DFT results

compound & space group & system & theory & result & observed \\
\hline
CsZnCl3 & Immm & - & DFT (r2SCAN) & calculated density 3.13 g/cm3; crystal binding energy relative to isolated atoms 2.99 eV/atom & - \\
ZrRu2 & P63/mmc & - & DFT (r2SCAN) & calculated density 9.93 g/cm3; energy relative to the most stable decomposition products 80 meV/atom; crystal binding energy relative to isolated atoms 6.49 eV/atom; DOS(EF) 0.96 per eV per atom & - \\
CsCl-type LuCd & Pm-3m & - & DFT (r2SCAN) & calculated density 9.87 g/cm3; energy relative to the most stable decomposition products -104 meV/atom; crystal binding energy relative to isolated atoms 3.02 eV/atom; DOS(EF) 0.60 per eV per atom & - \\
Mg3CdTa2O9 & P3c1 & - & DFT (r2SCAN) & calculated density 6.80 g/cm3; energy relative to the most stable decomposition products 17 meV/atom; crystal binding energy relative to isolated atoms 6.03 eV/atom & - \\
SrMgSbAs & Imm2 & - & r2SCAN+rVV10 & calculated density 4.75 g/cm3; energy relative to the most stable decomposition products 53 meV/atom; crystal binding energy relative to isolated atoms 3.38 eV/atom; DOS(EF) 0.05 per eV per atom & - \\
Ge2P & F-43m & - & DFT (r2SCAN) & calculated density 4.45 g/cm3; energy relative to the most stable decomposition products 64 meV/atom; crystal binding energy relative to isolated atoms 3.67 eV/atom; DOS(EF) 0.25 per eV per atom & - \\
Ga2TeS2 & Cc & - & r2SCAN+rVV10 & calculated density 4.54 g/cm3; crystal binding energy relative to isolated atoms 3.57 eV/atom & - \\
CsNbO3 & Amm2 & - & r2SCAN+rVV10 & calculated density 5.38 g/cm3; energy relative to the most stable decomposition products 120 meV/atom; crystal binding energy relative to isolated atoms 5.87 eV/atom & - \\
NbNiSn & P63mc & - & DFT (r2SCAN) & calculated density 8.87 g/cm3; energy relative to the most stable decomposition products 83 meV/atom; crystal binding energy relative to isolated atoms 4.99 eV/atom; DOS(EF) 0.42 per eV per atom & - \\
BaC4O4 & C2/m & - & r2SCAN+rVV10 & calculated density 3.26 g/cm3; energy relative to the most stable decomposition products 346 meV/atom; crystal binding energy relative to isolated atoms 6.21 eV/atom & - \\
CaLu2Po4 & P2/m & - & r2SCAN+rVV10 & calculated density 8.27 g/cm3; energy relative to the most stable decomposition products 15 meV/atom; crystal binding energy relative to isolated atoms 4.33 eV/atom & - \\
KLiBeF4 & I-4 & - & r2SCAN+rVV10 & calculated density 2.12 g/cm3; crystal binding energy relative to isolated atoms 4.75 eV/atom & - \\
CsPS2F2 & Amm2 & - & r2SCAN+rVV10 & calculated density 2.87 g/cm3; energy relative to the most stable decomposition products 16 meV/atom; crystal binding energy relative to isolated atoms 3.87 eV/atom & - \\
Li2BeF4 & R-3 & - & r2SCAN+rVV10 & calculated density 2.22 g/cm3; energy relative to the most stable decomposition products 9 meV/atom; crystal binding energy relative to isolated atoms 4.87 eV/atom & - \\
LuFeCuGe2 & I-4m2 & - & DFT (r2SCAN) & calculated density 8.99 g/cm3; crystal binding energy relative to isolated atoms 4.53 eV/atom; DOS(EF) 0.445 per eV per atom & - \\
BaPt & P63/mmc & - & r2SCAN+rVV10 & calculated density 9.24 g/cm3; energy relative to the most stable decomposition products -31 meV/atom; crystal binding energy relative to isolated atoms 5.03 eV/atom; DOS(EF) 0.24 per eV per atom & - \\
Bi2TeI & R-3m & - & optB86b-vdW & calculated density 7.46 g/cm3; energy relative to the most stable decomposition products 8 meV/atom; DOS(EF) 0.02 per eV per atom & - \\
fcc Sc & - & NSP calculation & r2SCAN+rVV10 & calculated density 3.00 g/cm3; crystal binding energy relative to isolated atoms 4.12 eV/atom; DOS(EF) 1.998 per eV per atom & Sc (P63/mmc): cohesive energy = 93 kcal/mol (298 K); Sc (hex, P63/mmc): density = 2.99 g/cm³ \\
K3B6O10Br & R3m & - & DFT (r2SCAN) & calculated density 2.68 g/cm3; energy relative to the most stable decomposition products -12 meV/atom; crystal binding energy relative to isolated atoms 6.01 eV/atom & - \\
SrHF & P4/nmm & - & optB86b-vdW & calculated density 3.63 g/cm3; energy relative to the most stable decomposition products 22 meV/atom & - \\
Cd(OH)F & Pmn21 & - & optB86b-vdW & calculated density 5.30 g/cm3; energy relative to the most stable decomposition products 12 meV/atom & - \\
Cs2PdAt6 & I4/mmm & - & r2SCAN+rVV10 & calculated density 6.97 g/cm3; energy relative to the most stable decomposition products -2 meV/atom & - \\
LiSb3O4Br2 & P1 & - & DFT (r2SCAN) & calculated density 5.29 g/cm3; energy relative to the most stable decomposition products 24 meV/atom; crystal binding energy relative to isolated atoms 3.68 eV/atom & - \\
LiCrSe2 & Pnnm & - & DFT (r2SCAN) & calculated density 5.10 g/cm3; crystal binding energy relative to isolated atoms 3.54 eV/atom; DOS(EF) 0.021 per eV per atom & - \\